| Formula | Space group | Case | Functional | Remark | Three-axis-averaged transverse orbital Δρ/ρ(0) at Bℓ = 100 T nm (ℓ the mean free path) [%] | Three-axis-averaged transverse orbital Δρ/ρ(0) at Bℓ = 1000 T nm (ℓ the mean free path) [%] | Longitudinal orbital magnetoresistance Δρ/ρ at Bℓ = 100 T nm, averaged over three axes [%] | Longitudinal orbital magnetoresistance Δρ/ρ at Bℓ = 1000 T nm, averaged over three axes [%] |
|---|---|---|---|---|---|---|---|---|
| LuAlB4 | Pbam | r2SCAN structure, axes c < a < b | PBEsol + Boltzmann transport with a constant mean free path | not checked against measurements | 4.1 | 68 | 2.1 | 23 |
| Au$_3$Y | Pmmn | r2SCAN structure, axes a < c < b | PBEsol + Boltzmann transport with a constant mean free path | not checked against measurements | 2.6 | 66 | 1.1 | 16 |
| Pd$_2$Nb | Immm | r2SCAN structure, axes a < b < c | HSE06 + Boltzmann transport with a constant mean free path | not checked against measurements | 0.46 | 16 | 0.38 | 11 |
| Pb$_2$Pd$_3$As | Cmc2$_1$ | r2SCAN structure, axes c < b < a | HSE06 + Boltzmann transport with a constant mean free path | not checked against measurements | 1.9 | 44 | 0.62 | 12 |
| TiP-type HfAs | - | r2SCAN structure | LAK + Boltzmann transport with a constant mean free path | not checked against measurements | 4.7 | 120 | 2.6 | 38 |
| PdP$_3$ | Im-3 | r2SCAN structure | r²SCAN + Boltzmann transport with a constant mean free path | not checked against measurements | 3.5 | 72 | 2.1 | 32 |
| Cu3Au-type SnPt$_3$ | - | r2SCAN structure | HSE06 + Boltzmann transport with a constant mean free path | not checked against measurements; the lattice has imaginary phonons at 295 K in one or more functionals | 0.95 | 45 | 0.072 | 1.1 |
| epsilon-Ti$_2$N | - | r2SCAN structure | HSE06 + Boltzmann transport with a constant mean free path | not checked against measurements | 1.2 | 37 | 0.68 | 22 |